We ran scalar-relativistic PBE0 on an isolated system of one neutral palladium atom and one neutral bismuth atom (lowest electronic state found, relative to the separated-atom limit) (remark: not checked against measurements) and found that its energy relative to the separated atoms at R = 0.9 Å is 511.8 eV, its energy relative to the separated atoms at R = 1 Å is 325.1 eV and its energy relative to the separated atoms at R = 1.1 Å is 211.1 eV.

When the loss of one I atom from adsorbed AlHI to the Cu(111) surface, leaving AlH* and I* is calculated with r2SCAN+rVV10//rev-vdW-DF2 (remark: this method puts whole depositions too far uphill; an adsorbate has partly split), the reaction energy E_rxn, non-interacting separate adsorbates is -0.06 eV.

We ran r2SCAN+rVV10 on monoclinic (P21/c) HfO2 with Ba on 3.12% of the cation sites and compensating vacancies on 1.56% of the O sites (clamped to the polar phase's (111) plane at +3% biaxial strain, in its own lowest orientation, one quasi-random Hf31BaO63 cell) (remark: not checked against measurements) and found that its direction-averaged clamped-strain static permittivity is 18.7, its clamped static out-of-plane κ for a long axis about 55° and a 2-fold axis about 55° to the film normal, the normal lying in the obtuse angle is 19.3, its one third of the trace of the optical dielectric tensor is 4.67, its lowest principal static dielectric constant at constant strain is 15.4, its intermediate principal static dielectric constant (strain-clamped) is 19.6 and its largest principal static dielectric constant at fixed strain is 21.0.

We ran RPBE//rev-vdW-DF2 on the reaction MoCl* → Mo* + Cl* on Mo(110) precovered with 6.2 I per nm² (1.12 nm² cell) (remark: this method puts whole depositions too far uphill) and found that its reaction energy E_rxn, non-interacting separate adsorbates is -0.11 eV.